In-Ga-Zn oxide (amorphous, 2:1:1 metal atomic ratio), O atom (neighbours Ga at 1.88 Å (which has 5 O), Zn at 2.08 Å (4 O), Zn at 2.10 Å (5 O), In at 2.15 Å (5 O)), defect-free, quenched sample 7, 1 eV broadening, energy scale calibrated to ZnO's measured peak; LAK with a full core hole on r2SCAN geometries (remark: not checked against measurements; a learned potential made the glass); O K-edge XAS peak cross-section (1st of 3 peaks): 0.98 Mb; peak absorption cross section at the oxygen K edge (2nd peak out of 3): 0.79 Mb; O K-edge XANES intensity at the top of peak 3 of 3 (as a cross section): 0.55 Mb
free-standing (010) slab of antipolar orthorhombic (Pbca) ZrO₂ with 6 cation layers, indexed on a 10.1 × 5.3 × 5.1 Å cell, at +1.5% biaxial strain, bare; r2SCAN+rVV10 (remark: not checked against measurements; it may have no barrier to the lower form; only metastable); σ_surf along the 5.16 Å cell vector (tension-positive convention): -2.07 N/m; surface stress component perpendicular to the 5.16 Å axis (positive in tension): -3.76 N/m; absolute shear surface stress along the 5.16 Å lattice vector: 0.01 N/m
wurtzite Zn0.67Mg0.33O with Sr on 16.7% of the cation sites, stress-free, one quasi-random Zn24Mg16Sr8O48 cell; DFT (LDA) (remark: not checked against measurements); a: 3.327 angstrom; lattice constant c: 5.190 angstrom
HfZrO4 (Pc), La on Zr's site next to Sr on Hf's site, polar orthorhombic phase, Hf and Zr in alternate (001) planes, charge 0, spin 1/2, about C1 symmetry, nucleus: Zr with 8 O at 2.03 to 2.59 Å, 2.2 Å from the atom with the most spin; DFT-HSE06 (remark: the defect's images may have set the spin's place); e²qQ/h (⁹¹Zr): 40.7 MHz; nuclear quadrupole coupling asymmetry η: 0.53; net unpaired spin inside the atomic Voronoi polyhedron: -0.018 electrons; local s-channel spin population (PAW-sphere projection): -0.003 electrons; Np↑ − Np↓ in the atom's PAW sphere: -0.001 electrons; d contribution to the site's PAW-sphere spin magnetisation: -0.014 electrons